DFT (PBEsol) predicts that diffusion of the pair of substitutional Al and a vacancy on Si sites in bulk C11b MoSi2 (remark: not checked against measurements) has a migration barrier of 0.62 eV.
r2SCAN meta-GGA gives diffusion of the pair of substitutional Sn and a vacancy on Si sites along the (113) twin boundary in C54 TiSi2 (axes ordered a < b < c) (remark: not checked against measurements) a migration barrier (along [1-10]) of 1.67 eV, a migration barrier (in the plane, perpendicular to [1-10]) of 2.42 eV, a migration barrier in the easiest direction minus the bulk's of 0.88 eV and a migration barrier in the easiest direction minus the bulk's, plus the segregation energy of -1.83 eV.
RPBE on r2SCAN geometries gives gold diffusion by exchange with a vacancy in intermetallic OsAl in Pm-3m, #221 (substitutional on the Os site, paired with V_Os) (remark: not checked against measurements; an upper bound; activation energies built on it missed their lab check) a migration barrier (in all three dimensions) of 2.97 eV and a top of the highest hop in which the guest moves (above the lowest guest-vacancy pair) of 2.00 eV.
RPBE on r2SCAN geometries gives Sc migration by the vacancy mechanism in AuAl2 in Fm-3m (on Al's site, paired with a vacancy of Al) (remark: not checked against measurements; activation energies built on it missed their lab check) a migration barrier (in all three dimensions) of 0.88 eV and a top of the highest hop in which the guest moves (above the lowest guest-vacancy pair) of 0.40 eV.
RPBE on r2SCAN geometries gives lithium diffusion by exchange with a vacancy in Zr in P6_3/mmc, #194 (substitutional on the Zr site, paired with V_Zr) (remark: not checked against measurements) a migration barrier (within the (001) plane) of 0.56 eV, a upper bound on the migration barrier (in all three dimensions) of 0.75 eV, a top of the highest hop in which the guest moves (above the lowest guest-vacancy pair) of 0.55 eV and a solute-vacancy binding energy (positive if they attract) of 0.06 eV.
RPBE predicts that diffusion of the interstitial H along the Σ9 (221)[1-10] symmetric tilt grain boundary in CsCl-type RuAl (remark: not checked against measurements) has a migration barrier (along [1-10]) of 0.36 eV, a migration barrier (along [11-4]) of 0.65 eV, a migration barrier in the easiest direction minus the bulk's of 0.17 eV and a migration barrier in the easiest direction minus the bulk's, plus the segregation energy of -0.23 eV.
DFT (PBEsol) gives a single Nb adatom on the Si-terminated (10-12) surface of C40-NbSi2 (unreconstructed, termination with the lowest surface energy) (remark: the same calculation in r2SCAN missed its lab check on pure metals' adatoms; its lowest form is Nb on Si's site plus Si adatom; a lower path may exist; this ideal face wouldn't be stable in equilibrium) a migration barrier (along [010]) of 1.43 eV, an activation energy of diffusion, formation plus migration (along [010], stoichiometric crystal at 300 °C) of 2.93 eV, a saddle-point energy relative to the unreconstructed defect (along [010]) of 1.43 eV, a migration barrier (across [010]) of 2.45 eV, an activation energy of diffusion, formation plus migration (across [010], stoichiometric crystal at 300 °C) of 3.95 eV and a saddle-point energy relative to the unreconstructed defect (across [010]) of 2.45 eV.
DFT (PBEsol) predicts that diffusion of the pair of substitutional Ru and a vacancy on Al sites along the Σ3 (112)[1-10] symmetric tilt grain boundary in CsCl-type IrAl (remark: not checked against measurements; the defect's lowest form includes an antisite, and might come apart; a path might leave an antisite behind; not relaxed in its magnetic state) has a migration barrier (along [1-10]) of 2.40 eV.
r2SCAN meta-GGA gives diffusion of the pair of substitutional Pd and a vacancy on Ni sites along the Σ3 (112)[1-10] symmetric tilt grain boundary in CsCl-type NiAl (remark: not checked against measurements; a lower path may exist) a migration barrier (along [1-10]) of 2.54 eV.
r2SCAN meta-GGA gives V migration by the interstitial mechanism in NiSi2 in Fm-3m (remark: not checked against measurements; a lower path may be missing) a migration barrier (in all three dimensions) of 5.54 eV and a solution energy at the highest saddle (against bulk V) of 5.05 eV.
optB86b-vdW on r2SCAN geometries gives zinc diffusion by exchange with a vacancy in intermetallic RhAl in Pm-3m, #221 (substitutional on the Rh site, paired with V_Rh) (remark: not checked against measurements; an upper bound; activation energies built on it missed their lab check) a migration barrier (in all three dimensions) of 3.32 eV and a top of the highest hop in which the guest moves (above the lowest guest-vacancy pair) of 1.14 eV.
r2SCAN meta-GGA gives diffusion of the pair of substitutional Cl and a vacancy on Si sites along the coincidence interface of tetragonal MoSi2(110) with β-Si3N4(0001) (commensurate 3:1 interface supercell, rotated 29.9°, Si3N4 strained 3.1%/2.8%) (remark: this method missed its lab check; an idealized interface) a migration barrier (along [-111]) of 3.34 eV, a migration barrier (in the plane, perpendicular to [-111]) of 3.34 eV, a migration barrier in the easiest direction minus the bulk's of 1.82 eV and a migration barrier in the easiest direction minus the bulk's, plus the segregation energy of -0.61 eV.